First-principles data

When the etch step (*O)3SiCl + HCl(g) + H2O(g) → (*O)2SiCl2 + *OH + H2O(g) (HCl breaking the Si-O back bond, with H2O as the proton's relay) on (101) surface of α-cristobalite SiO2 with a single-silanol density of 4.9 nm⁻² (cell area 1.63 nm²) is calculated with r2SCAN+rVV10 (remark: not checked against measurements), the ΔE (separated reactants → separated products) is 0.91 eV, the energy of reaction for the most favourable site examined, with reactants and products at infinite separation is 0.08 eV and the energy change on forming the adsorbed products from the separated reactants is 0.47 eV. When the aqueous oxidation of the Ge-Ge bond of GeH(GeH3)(OH)-GeH3 (a cluster model of germanium) by H2O2 with F⁻ (3 further explicit waters, etchant at 1 mol/L, its parts already together, one-step oxidation) is calculated with LC-ωPBE-D3(BJ)/SMD//B3LYP-D4 (remark: this method missed its lab check), the relative Gibbs energy of the pre-reactive complex (25 °C, separated reactants as zero) is 18.9 kJ/mol, the ΔG‡ relative to separated reactants for 2 Ge-O bonds forming, Ge-Ge bond breaking, O-O bond breaking and 3 H transfers, 25 °C is 175.7 kJ/mol and the Gibbs energy ΔG of the post-reactive complex relative to the reactants at infinite separation (25 °C) is -348.6 kJ/mol. When the aqueous cleavage of the Si-N bond of Si(NH2)F2-NHSiH3 (a cluster model of silicon nitride) by HF with H3PO4 (3 further explicit waters, etchant at 1 mol/L, its parts already together, associative path) is calculated with LC-ωPBE-D3(BJ)/SMD//B3LYP-D4 (remark: this method missed its lab check; no saddle was found, so a constrained structure stands in for it; in ωB97M-V/SMD it lies below a neighboring minimum, so is no barrier from that side), the free energy of the Si–O bond-breaking transition state TS4 relative to the isolated reactants at 25 °C is -22.5 kJ/mol. We ran r2SCAN+rVV10 on a C atom (in C10H9Co2O4; bonded to C, and to 3 Ir of the surface) of reacted dicobalt hexacarbonyl tert-butylacetylene (split into C10H9Co2O4 (on Ir), 2 × CO (on Ir) and H (on Ir)) on bare Ir(111) (coverage 0.63 per nm²) (remark: other products may be lower) and found that its carbon–carbon bond length is 1.41 Å, its min. C-Ir bond length (to surface) is 2.03 Å, its longest C–Ir bond length to the surface is 2.09 Å and its height relative to the topmost heavy atom of the surface before adsorption is 1.4 Å. We ran PBE0-D3(BJ)//ωB97X-D3(BJ) on the gas-phase dissociative ionization e⁻ + LaH(iPr)2 → LaH(iPr)⁺ + iPr + 2 e⁻ (remark: not checked against measurements) and found that its thermodynamic threshold (T = 0 K) is 7.35 eV. When Ge_2O≡Ge dangling bond near the Ge(001)/HfO2 interface (0.4 Å into the Ge from interface 2, the lower (001) face of Ge against HfO2, total charge 0, reaction: Ge• + H2O → Ge-OH + H) is calculated with HISS (remark: one path at one site in one model; the released atom ends up bonded, not free; may include a change elsewhere in the stack; not checked against measurements), the energy of the final state with respect to the neutral dangling bond plus free H2O is 0.49 eV. We ran DFT (r2SCAN) on an O atom (bonded to 1 In and 2 Ga; 2.88 Å from the defect) at interstitial H (charge -1; as H on metal; nearest metals Ga at 1.7 Å, In at 2.1 Å, Ga at 2.5 Å, Ga at 3.1 Å and Ga at 3.4 Å) in amorphous In-Ga oxide (In:Ga = 1:2) (remark: not checked against measurements; a learned potential made the glass; usually not the lowest form at this charge; without the cell's charged background, about 0.2 eV higher per unit of positive charge; with the core hole its sign may differ) and found that its initial-state O 1s core-level binding energy shift relative to the O average in the defect-free film is -0.13 eV and its O 1s binding energy shift in the initial-state approximation, relative to the same atom without the defect is -0.08 eV. We ran DFT (r2SCAN) on substitutional F on the O site next to substitutional Si on the Y site in cubic yttrium oxide (space group Ia-3, no. 206) (charge +2, C1 symmetry, local vibrational mode: the highest of 4, mainly a stretch of O-Si) (remark: its lab check passed, but had no case like this) and found that its ν_harm is 793 cm-1, its wavenumber ν̃ in the harmonic approximation (Si-30 replacing Si-28 on the defect's Si site) is 782 cm-1 and its ¹⁸O-labelled mode wavenumber in the harmonic approximation (label replacing one ¹⁶O at 1.68 Å from the Si of the defect) is 770 cm-1. When the product complex of the gas-phase ligand exchange Hf(C2H5)Cl3 + Zn(C2H5)2 → Hf(C2H5)2Cl2 + Zn(C2H5)Cl (singlet) is calculated with ωB97X-D3(BJ), the distance between the Hf and Cl atoms whose bond is broken in the reaction is 2.59 Å, the Hf-Cl Mayer bond order (bond broken by the reaction) is 0.54, the distance between the Zn and C atoms whose bond is broken in the reaction is 4.71 Å, the Zn-C Mayer bond order (bond broken by the reaction) is 0.00, the hafnium–carbon distance for the bond that the reaction forms is 2.19 Å and the Mayer bond order (MBO) of the Hf–C bond created during the reaction is 1.03. We ran PBEsol ΔSCF on r2SCAN+rVV10 geometries on an O atom (bonded to H and C; donating an H bond to O) of intact adsorbed HCOOH on bare wurtzite ZnO(10-10) (coverage 0.75 per nm²) (remark: at best metastable, as a reacted form is lower) and found that its O 1s binding energy (referenced to the vacuum level of the adsorbate-free surface, calibrated to one measured line) is 537.92 eV and its O 1s CLS relative to the substrate component is 2.30 eV. When Na on Zn's site in MgZnO2 (space group Pmc21) (an ordered alloy) is calculated with DD-RSH-CAM (remark: this method missed its lab check on levels), the 300 K emission peak width (FWHM) for capture of a CBM electron by the 0 charge state is 0.70 eV. When the band of the skeletal bend at N bonded to two C and two Cu (mixed with the rock of CH3 bonded to N; the higher in wavenumber of 2 such; one mode per cell) at the reacting site after the step SiMe3(NMe2) → SiMe3* + NMe2* on bare Cu(111) (0.9 nm² cell) is calculated with r2SCAN+rVV10 (remark: such values missed their lab check in r2SCAN+rVV10; the product may have lower forms), the ν̃_harm is 494 cm-1 and the harmonic wavenumber after deuteration (H → D) is 420 cm-1.